Simulation summary

tetragonal CsNbO₃(211) (space group I4/mmm); r2SCAN+rVV10 (remark: perhaps lowered by a distortion); surface energy per unit area 0.41 J m⁻²